DFT results

Compound & System & Functional & Remark & Result \\
\hline
Ru(0001) surface covered by disordered RuO₂ with 3.8 OH/nm² (Ru native-oxide model) & reaction O-H* + HfCpCl3 → O-HfCl3* + CpH (HfCpCl3 = trichloro(cyclopentadienyl)hafnium), 1.57 nm² cell, gas at 10 Pa & transition-state theory on r2SCAN+rVV10 & this method missed its lab check on sticking probabilities; a structure isn't fully relaxed; includes a change of the surface's moments; one patch of a glass that a learned potential made & Arrhenius parameter E_a for the rate constant from the adsorbed state at 250 °C 0.98 eV; base-10 logarithm of the Arrhenius A factor for reaction from the adsorbed precursor state in s⁻¹ at 250 °C 13.4; log10 of the surface reaction rate constant relative to the adsorbed state, k in s⁻¹, T = 250 °C 4.0 \\
bare TiN(100) slab & reaction [C2H4S2]H* + Ru(EtCp)2 → [C2H4S2]Ru(EtCp)* + EtCpH (Ru(EtCp)2 = bis(ethylcyclopentadienyl)ruthenium) at a full inhibitor layer of 1,2-ethanedithiol (bound by ethanedithiol → C2H5S2* + ½ H2; 3.4 per nm²), 1.78 nm² cell, gas at 10 Pa & transition-state theory on r2SCAN+rVV10 & not checked against measurements; an unconfirmed saddle; other bonds change too; the reference layer relaxed to a lower form; with estimated vibrations & Arrhenius parameter E_a for the rate constant from the adsorbed state at 250 °C 2.42 eV; base-10 logarithm of the Arrhenius A factor for reaction from the adsorbed precursor state in s⁻¹ at 250 °C 13.5; log10 of the surface reaction rate constant relative to the adsorbed state, k in s⁻¹, T = 250 °C -9.8; log10 k_r (reverse reaction, k_r in s⁻¹) at 250 °C 1.3; base-10 logarithm of the reactive sticking coefficient, 250 °C -20.8 \\
clean W(110) & reaction MoCl5 → MoCl4* + Cl* at a full inhibitor layer of phenylphosphonic acid (bound by PhPO3H2 → PC6H6O3* + ½ H2; 2.0 per nm²), less one molecule per cell,, 1.48 nm² cell, gas at 10 Pa & transition-state theory on optB88-vdW//r2SCAN+rVV10 & not checked against measurements; from a constrained structure, not a true saddle; with estimated vibrations & Arrhenius parameter E_a for the rate constant from the adsorbed state at 400 °C 0.13 eV; log10 of the surface reaction rate constant relative to the adsorbed state, k in s⁻¹, T = 400 °C 12.2; log10(r_fwd / s⁻¹) per site at 400 °C, reverse reaction neglected 4.1 \\
clean Ru(0001) & reaction MoO2(acac)2 → C10H13MoO6* + H* (by C-H scission; MoO2(acac)2 = bis(acetylacetonato)dioxomolybdenum), 1.57 nm² cell, gas at 10 Pa & transition-state theory on r2SCAN+rVV10 & this method missed its lab check on sticking probabilities; a bond of the adsorbed molecule is much longer than in the gas; a structure isn't fully relaxed & Arrhenius parameter E_a for the rate constant from the adsorbed state at 250 °C 0.07 eV; base-10 logarithm of the Arrhenius A factor for reaction from the adsorbed precursor state in s⁻¹ at 250 °C 13.7; log10 of the surface reaction rate constant relative to the adsorbed state, k in s⁻¹, T = 250 °C 12.9 \\
hydroxylated α-cristobalite SiO₂(101) (4.9 single silanols/nm²) & reaction Ru(tmm)(CO)3 → Ru(tmm)(CO)2* + CO (Ru(tmm)(CO)3 = tricarbonyl(trimethylenemethane)ruthenium), 1.63 nm² cell, gas at 10 Pa & transition-state theory on r2SCAN+rVV10 & this method missed its lab check on sticking probabilities; a lower path may exist & Arrhenius parameter E_a for the rate constant from the adsorbed state at 250 °C 1.68 eV; base-10 logarithm of the Arrhenius A factor for reaction from the adsorbed precursor state in s⁻¹ at 250 °C 12.8; log10 of the surface reaction rate constant relative to the adsorbed state, k in s⁻¹, T = 250 °C -3.4; log10 k_r (reverse reaction, k_r in s⁻¹) at 250 °C 10.2; base-10 logarithm of the reactive sticking coefficient, 250 °C -15.5 \\
a-HfO₂ (6.7 OH/nm²) & reaction O-H* + Hf(OiPr)4 → O-Hf(OiPr)3* + iPrOH (Hf(OiPr)4 = tetraisopropoxohafnium) at a full inhibitor layer of bis(dimethylamino)dimethylsilane (bound by SiMe2(NMe2)2 + H* → SiC4H12N* + C2H7N; 1.7 per nm²), less one molecule per cell,, 1.19 nm² cell, gas at 10 Pa & transition-state theory on ωB97M-V//r2SCAN+rVV10 & not checked against measurements; crowded by its periodic images; one patch of a glass that a learned potential made; with estimated vibrations & Arrhenius parameter E_a for the rate constant from the adsorbed state at 250 °C 0.35 eV; log10 of the surface reaction rate constant relative to the adsorbed state, k in s⁻¹, T = 250 °C 9.7 \\
bare Cu(111) & reaction Ru(EtCp)2 → C14H17Ru* + H* (by C-H scission; Ru(EtCp)2 = bis(ethylcyclopentadienyl)ruthenium) at a full inhibitor layer of 1,2-ethanedithiol (bound by ethanedithiol → C2H5S2* + ½ H2; 6.1 per nm²), less one molecule per cell,, 1.48 nm² cell, gas at 10 Pa & transition-state theory on r2SCAN+rVV10 & not checked against measurements; the inhibitors move aside, over an unknown barrier; the reference layer relaxed to a lower form; with estimated vibrations & Arrhenius parameter E_a for the rate constant from the adsorbed state at 250 °C 1.58 eV; base-10 logarithm of the Arrhenius A factor for reaction from the adsorbed precursor state in s⁻¹ at 250 °C 13.9; log10 of the surface reaction rate constant relative to the adsorbed state, k in s⁻¹, T = 250 °C -1.3; log10 k_r (reverse reaction, k_r in s⁻¹) at 250 °C 9.7; base-10 logarithm of the reactive sticking coefficient, 250 °C -12.6 \\
amorphous Si3N4 with 4.3 NH2 and 4.3 NH per nm², carrying the product of N-H* + CoCp2 → N-Co(C5H5)* + CpH & reaction Co(C5H5)* + H2 → CoH* + CpH, 1.16 nm² cell, gas at 10 Pa & transition-state theory on optB88-vdW//r2SCAN+rVV10 & not checked against measurements; a bond of the adsorbed molecule is much longer than in the gas; includes a rearrangement of the surface; its edge-sharing tetrahedra may be unusually reactive; one patch of a glass that a learned potential made; the precursor's own reaction is doubtful; the reference surface relaxed to a lower form; the slab has a lower form & Arrhenius parameter E_a for the rate constant from the adsorbed state at 250 °C 0.64 eV; log10 of the surface reaction rate constant relative to the adsorbed state, k in s⁻¹, T = 250 °C 7.1 \\
a-Ta₂O₅ (4.7 OH/nm²) & reaction O-H* + MoCl5 → O-MoCl4* + HCl at a full inhibitor layer of ethanol (bound by EtOH + OH* → C2H5O* + H2O; 4.7 per nm²), less one molecule per cell,, 1.27 nm² cell, gas at 10 Pa & transition-state theory on HSE06-D3(BJ)//r2SCAN+rVV10 & not checked against measurements; a surface atom is drawn up, over an unknown barrier; from a constrained structure, not a true saddle; one patch of a glass that a learned potential made; the inhibitors move aside, over an unknown barrier; the slab has a lower form; the top may be a constrained point on the way into the layer; with estimated vibrations & Arrhenius parameter E_a for the rate constant from the adsorbed state at 400 °C 1.00 eV; log10 k_r (reverse reaction, k_r in s⁻¹) at 400 °C 3.8; base-10 logarithm of the reactive sticking coefficient, 400 °C -1.6 \\